| Crystal | Symmetry | Case | lab value | Functional | Remark | Result |
|---|---|---|---|---|---|---|
| cubic AsCoS | P2₁3 | - | AsCoS (cobaltite, Pca21): band gap 0.5 eV | HSE06 | - | calculated E_g 1.8 eV |
| rhombohedral ordered Hg₀.₄Zn₀.₆S₀.₂Se₀.₈ | R3m | - | - | Stillinger-Weber (force field) | - | lowest optical phonon frequency at Γ (imaginary shown as negative) 33.26 1/cm |
| NiPt5Fe2 | I4/mmm | -2.4% biaxial strain in the (001) plane | - | MACE-MPA-0 (machine-learned potential) | - | E_strain 19.10 meV atom⁻¹; half-trace of the in-plane stress tensor (compression negative) -9.340 GPa |
| hexagonal Cu₂LuNi₃ | P6/mmm | - | - | PBEsol | - | calculated E_g 0.0 eV |
| TaHf2MoCo2 | Fmm2 | - | - | r2SCAN | - | V/N 16 A^3/atom |
| monoclinic Hf₂S₂Se₄Zr | C2/m | - | - | r²SCAN+rVV10 | - | calculated E_g 0.9 eV |
| tetragonal ordered Hf₀.₅Zr₁.₅Au | P4mm | - | - | HSE06 | - | E_f -0.5 eV/atom |
| hexagonal GaZr₃ | P6₃/mmc | - | - | WC | - | E_f -0.3 eV/atom |
| Z-phase TaCrN | P4/nmm | - | - | r2SCAN | - | E_f -0.8 eV/atom |
| cubic GaMn₃N | Pm3̄m | - | - | HSE06 | without LO-TO splitting | highest phonon wavenumber at q = 0 (without LO–TO splitting) 510 1/cm |
| tetragonal BaCu₂S₂ | I4₁/amd | biaxially strained by -1% in the (001) plane | unstrained BaCu2S2 (α, Pnma): band gap 2.3 eV | HSE03 | - | calculated E_g 2.5 eV |
| Ti4RhPd | P4/mmm | -1% biaxial strain in the (001) plane | - | r2SCAN | - | calculated E_g 0.0 eV |